Ba3FeTaNbO9 (space group P3m1) was studied in hybrid DFT (HSE06), where its formation energy equals -2.90 eV/atom.
Within SOGGA, the (100) surface of Sc5AsTe5 (space group C2/m) (6.0 Å film) is found to have a density of states within about 0.2 eV of the Fermi level of 0.736 states/eV per atom.
Substitutional phosphorus on the sulfur site (PS) (site 6 of 8) in ordered Cd0.125Zn0.875S (space group Pm, no. 6) (site fraction 1/16) was studied in DFT (PBEsol) (remark: doubtful), where its net spin moment of the cell equals 0.333 μB and its largest spin moment on one atom equals 0.099 μB.
The (110) surface of MnCu2Ga (space group Fm-3m, no. 225) (4.1 Å thick) was studied in PBEsol+SOC, where its density of states within about 0.2 eV of the Fermi level equals 0.553 states/eV per atom, its largest spin moment on one atom equals 3.852 μB and its largest orbital moment on one atom, in size equals 0.013 μB.
Within mBEEF, Ga3NPAs (space group Imm2) (remark: doubtful: it includes the strain energy of another functional's geometry) is found to have a formation energy of -0.25 eV/atom.
Within hybrid DFT (HSE06), the (001) surface of LiUN2 (space group I41/amd, no. 141) (5.5 Å thick) is found to have a magnetic moment of 0.25 μB/atom.
Within HISS, the (10-11) surface of dititanium nitride (Ti2N) (space group P-31m, no. 162) (12.9 Å thick) (remark: doubtful: it includes the strain energy of another functional's geometry) is found to have a surface energy of 2.35 J/m2.
A slab cut parallel to the (100) plane of ScNiSn (approximately 10 Å thick, with In on the outermost Sn sites) was studied in DFT (r2SCAN), where its density of states within about 0.2 eV of the Fermi level equals 0.594 states/eV per atom.